compound, symmetry, case, theory, remark, result
cubic perovskite BaNbO3, Pm-3m, -0.5% biaxial strain in the (111) plane, HSE06, -, electronic density of states near the Fermi level (within about 0.2 eV) 0.174 states/eV per atom
rhombohedral BaAgCl6, R-3m, -, HSE06, -, electronic density of states near the Fermi level (within about 0.2 eV) 0.218 states/eV per atom
Co4Ni3Ga, I4/mmm, on the lattice of Pt4Ni3Ga, PBEsol, -, electronic density of states near the Fermi level (within about 0.2 eV) 1.710 states/eV per atom; spin polarization P close to the Fermi level -76.22 %; maximum atom-resolved spin moment 1.676 μ_B; orbital magnetic moment μL of the most magnetic species 0.121 μ_B
trigonal CoAu5In2Bi2, P3m1, under 1 GPa pressure, BEEF-vdW, doubtful, electronic density of states near the Fermi level (within about 0.2 eV) 0.497 states/eV per atom
rhombohedral Ni2Te3, R-3m, under 4.5 GPa pressure, LDA, -, electronic density of states near the Fermi level (within about 0.2 eV) 0.550 states/eV per atom
monoclinic Cu4AuIn, C2/m, -, LDA, -, electronic density of states near the Fermi level (within about 0.2 eV) 0.304 states/eV per atom
tetragonal AgCu2Cl4, P-42m, -, r2SCAN-L, "doubtful: the average over energy may be far from the value at the Fermi level itself, and can even change the other way", electronic density of states near the Fermi level (within about 0.2 eV) 1.156 states/eV per atom
FeAlGe, I4mm, -, SCAN, -, electronic density of states near the Fermi level (within about 0.2 eV) 0.189 states/eV per atom; mean Fermi velocity ⟨vF⟩ 5.418 10⁵ m/s; spin polarization P close to the Fermi level 100 %; maximum atom-resolved spin moment 1.216 μ_B
In4AlAsSb4, R3m, -, vdW-DF-cx, -, electronic density of states near the Fermi level (within about 0.2 eV) 0.041 states/eV per atom
LaIrSi2, Cmcm, -, optB88-vdW, -, electronic density of states near the Fermi level (within about 0.2 eV) 0.533 states/eV per atom
trigonal Hf2Ni4ZnGa, P-3m1, -, HSE06, -, electronic density of states near the Fermi level (within about 0.2 eV) 0.488 states/eV per atom
tetragonal Ca2Ir4InGe3, P-4m2, -, rev-vdW-DF2, -, electronic density of states near the Fermi level (within about 0.2 eV) 0.441 states/eV per atom
hexagonal Ti3Cu2In3, P-62m, "+1.6% (0001) biaxial strain, out-of-plane dimension fixed", r2SCAN, -, electronic density of states near the Fermi level (within about 0.2 eV) 0.631 states/eV per atom; spin polarization P close to the Fermi level -55.75 %; maximum atom-resolved spin moment 0.293 μ_B
rhombohedral PtAg, R-3m, -, MS1, -, electronic density of states near the Fermi level (within about 0.2 eV) 0.714 states/eV per atom; mean Fermi velocity ⟨vF⟩ 5.071 10⁵ m/s
Ti3AlC, Pm-3m, -, HSE06, -, electronic density of states near the Fermi level (within about 0.2 eV) 0.385 states/eV per atom
Cd3PtAu2, P4/mmm, -, HSE06, -, electronic density of states near the Fermi level (within about 0.2 eV) 0.243 states/eV per atom
tetragonal Cr7Ir, P4/mmm, -, PBEsol, doubtful, electronic density of states near the Fermi level (within about 0.2 eV) 0.967 states/eV per atom; spin polarization P close to the Fermi level 27.15 %; modulus of rigidity (Hill average) 122.9 GPa; E_VRH 315.6 GPa; C11 408.4 GPa; C12 179.8 GPa
orthorhombic YCoAlGa, Cmc21, -, PBEsol, -, electronic density of states near the Fermi level (within about 0.2 eV) 0.761 states/eV per atom; modulus of rigidity (Hill average) 44.99 GPa; E_VRH 117.1 GPa; Poisson's ratio from the Hill-averaged bulk and shear moduli 0.301; isotropic aggregate VP 5.135 km/s; transverse acoustic velocity vT in polycrystalline form 2.738 km/s
SrZn3Ga, I4mm, "+1.5% biaxial strain in the (110) plane, other dimensions held", v2-sregTM, -, electronic density of states near the Fermi level (within about 0.2 eV) 0.457 states/eV per atom
orthorhombic Al3P2Sb, Immm, with the lattice vectors of Al3As2Sb, LDA, -, electronic density of states near the Fermi level (within about 0.2 eV) 0.309 states/eV per atom
Pd4CuAg, C2/m, -, r2SCAN, -, electronic density of states near the Fermi level (within about 0.2 eV) 1.139 states/eV per atom
cubic NbRu2Al, Fm-3m, -, r2SCAN, -, electronic density of states near the Fermi level (within about 0.2 eV) 0.045 states/eV per atom
Al2B3N3As2, R3m, on the lattice of Al2B3N3P2, vdW-DF2, -, electronic density of states near the Fermi level (within about 0.2 eV) 0.120 states/eV per atom
Co3Pd, Pmmn, -, HSEsol, -, electronic density of states near the Fermi level (within about 0.2 eV) 0.296 states/eV per atom; spin polarization P close to the Fermi level -40.49 %; maximum atom-resolved spin moment 2.217 μ_B